Simulation summary

[PBEsol+DMFT] NbRuGe [P-6m2]: calculated energy band gap = 0.00 eV
[DD-r2SCANH] CH3F2NOS [P-1], at 1 GPa: calculated energy band gap = 9.56 eV
[v2-sregTM] MoSi2-type Ti2Pd [I4/mmm], +0.5% uniaxial strain along [001]: calculated energy band gap = 0.00 eV
[GW (G0W0@PBE)] layered LiCoO2 [R-3m]: calculated energy band gap = 2.05 eV
[r²SCAN] ScGeBiTe4, sheet, +1.5% biaxial strain in its plane: calculated energy band gap = 0.98 eV
[r²SCAN] Hf3Sc3Ru4Ir2 [P4/mmm]: calculated energy band gap = 0.00 eV
[HSE03] Ti4W5 [P-3m1], +2% biaxial strain in the (10-10) plane, other dimensions held: calculated energy band gap = 0.00 eV
[r²SCAN] Ga5N2P2As [Imm2], +2% uniaxial strain along [010]: calculated energy band gap = 0.84 eV
[r²SCAN] Pb2LaTaO6 [R-3]: calculated energy band gap = 3.24 eV
[GGA-PBEsol] Ga2Al2B3P7 [R3m]: calculated energy band gap = 0.36 eV
[LDA] Sn9Si7 [P3m1], at 2 GPa: calculated energy band gap = 0.00 eV
[HSE06+D3] magnesium indium selenide [Fd-3m]: calculated energy band gap = 1.92 eV